First-principles data

Calculations on BiPO4 [Pbcn] with r²SCAN yield an energy above competing phases of 32 meV/atom.

Calculations on rhombohedral Ba2MgB2O6 [R-3m, #166] with r2SCAN+U, scaled to measurement yield an energy of Mn²⁺'s emission from r2SCAN+U of 2.02 eV.

Calculations on tetragonal Ir2SrSi2 [I4/mmm, #139] with PBE yield a formation energy of -0.9 eV per atom.

With PBE, we obtain for Cs7Li2(PO4)2 [P-1] a net magnetic moment of 0.0 μB per atom.